{"compound": "orthorhombic silicon(IV) selenide", "method": "G0W0 with spin-orbit coupling", "theoretical band-gap energy [eV]": 3.5, "lab value": "SiSe2 (phase not stated): band gap 2.4 eV"}
{"compound": "RaBaZnN₂", "space_group": "C2/m", "method": "DFT-HSE06", "theoretical smallest direct gap [eV]": 2.20, "theoretical electronic band gap Eg with SOC included [eV]": 1.91}
{"compound": "SrGa2Al2", "space_group": "I4/mmm", "method": "DFT-PBEsol", "electron-phonon resistivity at 300 K along the direction of highest conductivity [μΩ·cm]": 17.24, "electrical resistivity anisotropy ratio (max/min)": 2.61, "phonon-limited electrical resistivity at 77 K from the Ziman formula [μΩ·cm]": 3.58, "relative temperature coefficient of the electron-phonon resistivity, d(ln ρ)/dT, at 300 K [% per K]": 0.36, "τ_Drude(300 K) [fs]": 11.5, "DFT-PBEsol intraband plasma frequency [eV]": 4.43}
{"compound": "Sr₂NbSbO₆", "space_group": "R3", "method": "DFT-r2SCAN", "signed distance to the hull of all other phases (positive above) [meV atom⁻¹]": 114}
{"compound": "Ti₃O₄F₄", "space_group": "Cmmm", "method": "DFT-r2SCAN", "mass per unit volume [g/cm3]": 3.26, "signed distance to the hull of all other phases (positive above) [meV atom⁻¹]": 60, "cohesion energy [eV per atom]": 6.07}
{"compound": "Pd₂BiSb", "space_group": "P6̄m2", "method": "DFT-PBEsol", "mass per unit volume [g/cm3]": 10.67, "total DOS at the Fermi energy [per eV per atom]": 0.47}
{"compound": "CuCoMn2O6", "space_group": "R3", "method": "r2SCAN+U", "net magnetization [Bohr magnetons per atom]": 0.2}
{"compound": "Mn₃As₂", "space_group": "P4₂/nmc", "method": "r2SCAN+rVV10", "mean atomic volume [Å³/atom]": 20}
{"compound": "CuTaTe₅", "space_group": "I4̄", "method": "DFT-HSE06", "theoretical band-gap energy [eV]": 0.6}
{"compound": "phosphorus(III) iodide", "space_group": "R3̄", "method": "r2SCAN, of the electrons alone", "optical anisotropy Δn": 0.258, "n": 2.330}
{"compound": "zinc monoxide", "method": "DFT-r2SCAN", "shear modulus μ [GPa]": 42, "modulus of elasticity in tension [GPa]": 115, "lab value": "shear modulus 45.6 GPa (ceramic, pore-free), Young's modulus 123 GPa"}
{"compound": "Ba₄Bi₄I₃", "space_group": "I4/mmm", "method": "optB86b-vdW", "mean atomic volume [Å³/atom]": 39}
{"compound": "bismuth orthoborate", "space_group": "R3m", "method": "DFT-r2SCAN", "E_form [eV per atom]": -1.9}
{"compound": "chalcopyrite CuBSe2", "space_group": "I-42d", "method": "DFT-r2SCAN", "mass per unit volume [g/cm3]": 5.71, "signed distance to the hull of all other phases (positive above) [meV atom⁻¹]": 37, "cohesion energy [eV per atom]": 3.97}
{"compound": "AuPbSn", "space_group": "F4̄3m", "method": "DFT-PBEsol", "mass per unit volume [g/cm3]": 11.05, "total DOS at the Fermi energy [per eV per atom]": 0.63}
{"compound": "SnTa2O6", "space_group": "C2/c", "system": "gap: G0W0, wavelength: 589, thickness: 500", "method": "G0W0@r2SCAN", "one-shot GW gap Eg to which the spectrum is adjusted [eV]": 3.71}
{"compound": "KLiSiAs₂", "space_group": "I4̄m2", "method": "DFT-HSE06", "theoretical band-gap energy [eV]": 0.9}
{"compound": "LiSb₃O₄Cl₂", "space_group": "Amm2", "method": "r2SCAN+rVV10", "E_form [eV per atom]": -1.6}
{"compound": "La₃Po₄", "space_group": "I4₁/amd", "method": "DFT-r2SCAN", "mean atomic volume [Å³/atom]": 40}
{"compound": "titanium(IV) oxide", "space_group": "P2/m", "method": "DFT-r2SCAN", "high-frequency dielectric constant": 6.36, "frequency of the lowest-lying optical mode [1/cm]": 47, "frequency of the highest optical mode at the Γ point (LO–TO splitting included) [1/cm]": 887, "largest principal component of the Born dynamical charge on titanium [e]": 7.81, "maximum refractive index n over all polarization directions": 2.71, "lab value": "TiO2 (rutile, P42/mnm): electronic permittivity 7.37 (weighted mean over directions)"}
{"compound": "ThSbSe", "space_group": "P4/nmm", "method": "DFT-PBEsol", "electron-phonon resistivity at 300 K along the direction of highest conductivity [μΩ·cm]": 9.99, "electrical resistivity anisotropy ratio (max/min)": 15.63, "phonon-limited electrical resistivity at 77 K from the Ziman formula [μΩ·cm]": 2.80, "relative temperature coefficient of the electron-phonon resistivity, d(ln ρ)/dT, at 300 K [% per K]": 0.35, "τ_Drude(300 K) [fs]": 16.0, "DFT-PBEsol intraband plasma frequency [eV]": 4.59}
{"compound": "cobaltous oxide", "space_group": "P6₃/mmc", "method": "r2SCAN+U", "net magnetization [Bohr magnetons per atom]": 0.0}
{"compound": "MnCr₂Se₄", "space_group": "C2/m", "method": "DFT-r2SCAN", "mean atomic volume [Å³/atom]": 21}
{"compound": "Cs₂CeBr₆", "space_group": "P3̄1m", "method": "DFT-HSE06", "theoretical smallest direct gap [eV]": 2.66}